| crystal | space group | case | method | remark | result |
|---|---|---|---|---|---|
| interstitial Ru in amorphous Nb2O5 | - | defect charge 0, energetically preferred site of each cell, arithmetic mean over cells | DD-PBE0 on r2SCAN geometries | not checked against measurements; a learned potential made the glass; the glass settled further in some cells | E_sol (ref. free Ru atom) -3.65 eV |
| B/P co-doped amorphous silica (3 B and 2 P per 14 Si, Si28B6P4O75 supercell) | - | one CO2 molecule, lowest-energy solute site in one amorphous cell, centred 2.88 Å from the nearest atom of the solute-free host, minimum solute–host separation r(O–B) = 2.71 Å | PBE0-D3(BJ) on r2SCAN+rVV10 geometries | not checked against measurements; the glass is a bond-switching model | ΔE_sol (free gas → dissolved state, negative if exothermic) -0.27 eV |
| TaC | Fm-3m | Li replacing Ta (LiTa) | optB86b-vdW on r2SCAN geometries | not checked against measurements; may not be converged with the cell's size | solution energy of Li relative to bulk Li and bulk Ta 1.57 eV |
| densified amorphous SiO2 | - | one Kr atom, at one cell's lowest site, centred 2.97 Å from the nearest atom of the undisturbed glass, closest contact Kr to O 3.09 Å | PBE0-D3(BJ) on r2SCAN+rVV10 geometries | not checked against measurements; the glass is a bond-switching model | ΔE_sol (free gas → dissolved state, negative if exothermic) -0.17 eV |
| amorphous Si36O75H6 cell representing SiO2 with one OH per six silicon atoms | - | one HF molecule, lowest-energy solute site in one amorphous cell, centred 2.06 Å from the nearest atom of the solute-free host, minimum solute–host separation r(H–O) = 1.59 Å | r2SCAN on r2SCAN+rVV10 geometries | not checked against measurements; the glass is a bond-switching model | ΔE_sol (free gas → dissolved state, negative if exothermic) -0.59 eV |
| bridged organosilica glass (SiCOH) with 25% CH2 and 75% O bridges (simulated as Si32C16O48H32) | - | one NO molecule, lowest-energy solute site in one amorphous cell, centred 2.3 Å from the nearest atom of the solute-free host, minimum solute–host separation r(N–H) = 2.57 Å | r2SCAN on r2SCAN+rVV10 geometries | not checked against measurements; the glass is a bond-switching model; the search can miss sites where the gas takes an electron or reacts | ΔE_sol (free gas → dissolved state, negative if exothermic) -0.09 eV |
| amorphous SiC:H with a hydrogen content of 42 at.% (simulation cell Si40C44H60) | - | one CO2 molecule, lowest-energy solute site in one amorphous cell, centred 2.15 Å from the nearest atom of the solute-free host, minimum solute–host separation r(O–H) = 2.11 Å | PBE0-D3(BJ) on r2SCAN+rVV10 geometries | not checked against measurements; the glass is a bond-switching model; for the intact gas, which may also react with the glass | ΔE_sol (free gas → dissolved state, negative if exothermic) 0.13 eV |
| OSG (SiCOH) with two methyl groups per three Si atoms (modeled as Si27C18O45H54) | - | one Ne atom, lowest-energy solute site in one amorphous cell, centred 2.87 Å from the nearest atom of the solute-free host, minimum solute–host separation r(Ne–H) = 2.90 Å | r2SCAN+rVV10 | not checked against measurements; the glass is a bond-switching model | ΔE_sol (free gas → dissolved state, negative if exothermic) -0.15 eV; zero-point correction to the dissolution energy 0.01 eV |
| a-C:H network whose H atomic fraction is 36% (represented by C96H54) | - | one N2 molecule, lowest-energy solute site in one amorphous cell, centred 2.15 Å from the nearest atom of the solute-free host, minimum solute–host separation r(N–H) = 2.16 Å | r2SCAN on r2SCAN+rVV10 geometries | not checked against measurements; the glass is a bond-switching model; for the intact gas, which may also react with the glass | ΔE_sol (free gas → dissolved state, negative if exothermic) 0.57 eV |
| RuSi | Pm-3m | one H atom captured by the Si monovacancy, 2 Ru and 2 Si around the H atom, energy to form the vacancy counted, H2 gas as the H source, removed Si placed in a pure Si reservoir | r2SCAN+rVV10 on rescaled r2SCAN geometries | not checked against measurements | solution energy without ZPE correction 1.01 eV; ΔE_sol (with r2SCAN ZPE correction) 1.04 eV |
| interstitial Li in amorphous GeO2 | - | total charge +1, EF halfway between the band edges, sample mean over cells with the metal at each cell's lowest-energy site | PBEsol on r2SCAN geometries | not checked against measurements; a learned potential made the glass | dissolution energy relative to bulk Li -3.36 eV; E_sol (ref. free Li atom) -5.04 eV |
| an extra Sb atom in organosilicate glass (SiCOH) with CH2 as a quarter of its bridges | - | charge +3, Fermi level at mid-gap, mean over cells' lowest sites | DD-PBE0 on r2SCAN geometries | not checked against measurements; the glass is a bond-switching model | E_sol (ref. free Sb atom) 6.22 eV |
| OsAl | Pm-3m | one Cl atom captured by the Os monovacancy, Cl with 8 Al and 5 Os neighbors, incl. vacancy formation, μ_Cl from HCl with H2 released, μ_Os from pure Os | PBEsol on rescaled r2SCAN geometries | not checked against measurements | solution energy without ZPE correction 3.60 eV; ΔE_sol (with r2SCAN ZPE correction) 3.58 eV |
| NiAl | Pm-3m | In replacing Ni (InNi) | r²SCAN | not checked against measurements | solution energy of In relative to bulk In and bulk Ni 3.23 eV |
| a-SiBCN containing 8 at.% H (Si28B24N54C8H10 cell) | - | one H2O molecule, lowest-energy solute site in one amorphous cell, centred 1.89 Å from the nearest atom of the solute-free host, minimum solute–host separation r(O–B) = 1.59 Å | r2SCAN on r2SCAN+rVV10 geometries | not checked against measurements; the glass is a bond-switching model; for the intact gas, which may also react with the glass | ΔE_sol (free gas → dissolved state, negative if exothermic) -0.53 eV |
| an extra Si atom in amorphous Ru37Ta37N26 | - | relaxed from the largest voids, mean over sites | RPBE on r2SCAN geometries | not checked against measurements; a learned potential made the glass | dissolution energy relative to bulk Si 0.54 eV |
| Cu | Fm-3m | Ar trapped at a vacancy, Ar next to 12 Cu, including the vacancy's formation, Ar taken from Ar gas | RPBE on rescaled r2SCAN geometries | not checked against measurements | solution energy without ZPE correction 5.82 eV; ΔE_sol (with r2SCAN ZPE correction) 5.85 eV |
| Ta4N5 | I4/m | interstitial Al atom (Al_i) | optB86b-vdW on r2SCAN geometries | not checked against measurements | dissolution energy of Al, referenced to bulk Al 0.25 eV |
| interstitial Mo in amorphous Si2N2O | - | defect charge 0, energetically preferred site of each cell, arithmetic mean over cells | r²SCAN | not checked against measurements; a learned potential made the glass; the guest binds to a flaw of the glass in some cells; the glass settled further in some cells | dissolution energy relative to bulk Mo 2.63 eV; E_sol (ref. free Mo atom) -2.99 eV |
| Ta2N | P-31m | one Cl atom captured by the N monovacancy, lowest-energy V_N site, Cl neighbors: 6 Ta, incl. E_f(V_N), μ_Cl from Cl2(g), μ_N from pure N | r²SCAN | not checked against measurements | solution energy without ZPE correction 6.19 eV; solution energy E_sol including zero-point energy 6.24 eV |
| interstitial Cu in amorphous Ru50Ti50 | - | relaxed from the largest voids, site-averaged | r²SCAN | not checked against measurements; a learned potential made the glass; the glass settled further at some sites | dissolution energy relative to bulk Cu 0.35 eV |
| RuTi | Pm-3m | Co on Ti's site | r²SCAN | not checked against measurements | solution energy of Co relative to bulk Co and bulk Ti 2.07 eV |
| Ti2N | P42/mnm | Al replacing N (AlN) | PBEsol on r2SCAN geometries | not checked against measurements | E_sol(Al) vs. bulk Al and N2 7.93 eV |
| NiSi | Pnma | one N atom captured by the Ni monovacancy, N with 3 Si and 1 Ni neighbors, incl. vacancy formation, μ_N from NH3 with H2 released, μ_Ni from pure Ni | PBEsol on rescaled r2SCAN geometries | not checked against measurements | solution energy without ZPE correction 3.24 eV; ΔE_sol (with r2SCAN ZPE correction) 2.84 eV |
| TiN | Fm-3m | Pd replacing N (PdN) | r²SCAN | not checked against measurements | E_sol(Pd) vs. bulk Pd and N2 7.04 eV |
| interstitial Cu in amorphous SrTiO3 | - | total charge +2, EF halfway between the band edges, sample mean over cells with the metal at each cell's lowest-energy site | r2SCAN+rVV10 on r2SCAN geometries | not checked against measurements; a learned potential made the glass | dissolution energy relative to bulk Cu 0.64 eV; E_sol (ref. free Cu atom) -3.50 eV |
| V2AlC | P63/mmc | Co replacing vanadium (Co_V) | optB86b-vdW on r2SCAN geometries | not checked against measurements | solution energy of Co relative to bulk Co and bulk V 1.51 eV |
| a-SiOCN containing 11 at.% H (Si40O40N18C10H14 cell) | - | one CH4 molecule, lowest-energy site in one cell, centered 2.76 Å from the nearest atom of the pristine glass, shortest H–H contact 2.38 Å | r2SCAN on r2SCAN+rVV10 geometries | not checked against measurements; the glass is a bond-switching model | ΔE_sol (free gas → dissolved state, negative if exothermic) -0.06 eV |
| interstitial Ir in amorphous Ru46W28N26 | - | relaxed from the largest voids, site-averaged | PBEsol on r2SCAN geometries | not checked against measurements; a learned potential made the glass | dissolution energy relative to bulk Ir 0.84 eV |
| Ti | P63/mmc | interstitial B atom (B_i), B at the most stable site, with 6 Ti neighbors, α-rhombohedral boron reference | RPBE on rescaled r2SCAN geometries | the same calculation in r2SCAN missed its lab check on heats of solution | solution energy without ZPE correction -0.33 eV |
| an extra Cu atom in amorphous Ge2As3Se5 | - | charge +2, Fermi level at mid-gap, mean over cells' lowest sites | PBEsol on r2SCAN geometries | not checked against measurements; a learned potential made the glass; the guest binds to a flaw of the glass in some cells; charge or spin leaves the guest in some cells | dissolution energy relative to bulk Cu 0.93 eV; E_sol (ref. free Cu atom) -3.14 eV |
| a-TiO2 | - | one H2 molecule, lowest-energy solute site in one amorphous cell, centred 2.29 Å from the nearest atom of the solute-free host, minimum solute–host separation r(H–O) = 2.23 Å | r2SCAN+rVV10 | not checked against measurements; a learned potential made the glass | ΔE_sol (free gas → dissolved state, negative if exothermic) 0.17 eV; zero-point correction to the dissolution energy 0.14 eV |